Within PBEsol, the Mg_Fe defect in L12 Fe3Ga (sublattice concentration 1/24) is found to have a density of states N(E) averaged over approximately E_F ± 0.4 eV of 0.665 states/eV per atom, a DOS spin polarization near E_F of -27.79 %, a M_tot per cell of 51.56 μB and a largest local magnetic moment (spin contribution) of 2.368 μB.

The Ir_Rh^0 defect in MgIrRhAl in F-43m (cell size N_atoms = 32) was studied in HISS, where its density of states N(E) averaged over approximately E_F ± 0.4 eV equals 0.216 states/eV per atom.

Within PBEsol, the Vac_Al^0 defect in CrFe2Al in P4/mmm (cell size N_atoms = 32) is found to have a density of states N(E) averaged over approximately E_F ± 0.4 eV of 1.081 states/eV per atom, a M_tot per cell of 0.001 μB and a largest local magnetic moment (spin contribution) of 0.000 μB.

MoRu6Al5 in Immm was studied in HISS, where its density of states N(E) averaged over approximately E_F ± 0.4 eV equals 0.247 states/eV per atom.

Within HSE06, the Al_Zn defect in Ti4AuZnC2 in P-6m2 (sublattice concentration 1/4) is found to have a density of states N(E) averaged over approximately E_F ± 0.4 eV of 0.463 states/eV per atom.

ordered Zr0.25Ti0.75Se2 in P2/m was studied in r2SCAN+D3(BJ), where its density of states N(E) averaged over approximately E_F ± 0.4 eV equals 0.254 states/eV per atom.

The Va_Ba^0 defect in Ba2V5O9 in P4/mmm (cell size N_atoms = 32) was studied in r2SCAN+rVV10, where its density of states N(E) averaged over approximately E_F ± 0.4 eV equals 0.356 states/eV per atom.

The Au_Cu defect in MgScCu2Ga2 in P-3m1 (sublattice concentration 1/12) was studied in HSE06, where its density of states N(E) averaged over approximately E_F ± 0.4 eV equals 0.335 states/eV per atom.

ZrPt3Se5Te3 in P3m1 was studied in HSE06, where its density of states N(E) averaged over approximately E_F ± 0.4 eV equals 0.254 states/eV per atom.

Tin-site rhenium in NiAs-type SnCu in P6_3/mmc (1/16 substitution) was studied in mBEEF, where its density of states N(E) averaged over approximately E_F ± 0.4 eV equals 0.403 states/eV per atom.

Pd8Al7Ga in Fd-3m (far pair) was studied in LDA, where its density of states N(E) averaged over approximately E_F ± 0.4 eV equals 0.335 states/eV per atom.

Within HSE06, SnAg2InBi in P3m1 is found to have a density of states N(E) averaged over approximately E_F ± 0.4 eV of 0.330 states/eV per atom.